Ag$_{2}$La$_{4}$HgSn (Pmmm) by HISS => near-Fermi-level density of states (DOS, window half-width ≈ 0.4 eV) 0.718 states/eV per atom
La$_{8}$As$_{3}$Se$_{5}$ (R$\bar{3}$m) by HSE06 => near-Fermi-level density of states (DOS, window half-width ≈ 0.4 eV) 0.388 states/eV per atom
rock-salt ZrN (Fm-3m), Rh substituting for Zr, 1 in 16 by HSE06 => near-Fermi-level density of states (DOS, window half-width ≈ 0.4 eV) 0.244 states/eV per atom
Sc$_{3}$IrO (Cmcm) by HISS => near-Fermi-level density of states (DOS, window half-width ≈ 0.4 eV) 0.475 states/eV per atom